{"compound": "α-cristobalite SiO2(101) with 4.9 single Si-OH groups per nm²", "system": "reaction O-Ni(acac)* + H2S → O-Ni(SH)* + Hacac (co-reactant's ligand exchange; following O-H* + Ni(acac)2 → O-Ni(acac)* + Hacac; the grafted Ni is bonded to one O and one OH of the surface), 1.63 nm² cell", "method": "r2SCAN+rVV10", "ZPE shift of the forward reaction barrier, from the adsorbed state [eV]": -0.10, "zero-point energy correction to the transition-state energy relative to the separated reactants [eV]": -0.03, "ΔE_ZPE of adsorption, prior to reaction [eV]": 0.07, "change in zero-point energy from the separated reactants to the separated products [eV]": 0.10}